* chromium molybdenum nitride CrMoN2 (P-3m1, No. 164), under biaxial strain of +2% in the (0001) plane: revTPSS density of states within about 0.2 eV of the Fermi level 0.677 states/eV per atom, mean Fermi velocity 4.236 10⁵ m/s
* lead silicide PbSi2 (P3m1, No. 156): r2SCAN density of states within about 0.4 eV of the Fermi level 0.191 states/eV per atom
* hcp Ir (P63/mmc, No. 194), under biaxial strain of -1.5% in the (11-20) plane: GFN1-xTB (tight binding) energy relative to the unstrained cell 7.990 meV/atom, mean in-plane stress, positive in tension -6.068 GPa
* molybdenum rhenium sulfide MoReS4 (Pmma, No. 51), -1.5% [010] uniaxial strain: PBE+D3(BJ) volume 16.9 Å³/atom
* lanthanum manganese copper germanide LaMnCuGe2 (I-4m2, No. 119): PBE density of states within about 0.2 eV of the Fermi level 0.518 states/eV per atom, spin polarisation near the Fermi level -30.50 %, largest spin moment on one atom 3.328 μB
* intermetallic CuPt (P4/mmm, No. 123), strained +1.5% in shear between [100] and [001]: r2SCAN mean distance to the nearest neighbour 2.564 Å, shortest distance from Pt to its first shell of neighbours 2.618 Å, longest distance from Pt to its first shell of neighbours 2.838 Å
* L12 Fe3Pt (Pm-3m): WC density of states within about 0.2 eV of the Fermi level 1.098 states/eV per atom, mean Fermi velocity 3.240 10⁵ m/s, spin polarisation near the Fermi level -49.91 %, largest spin moment on one atom 2.705 μB; vs experimental value: ordered moment 2.7 μB (ordered fcc, for Fe)
* LaNbO8TaY (P2, No. 3): r2SCAN calculated smallest direct gap 4.166 eV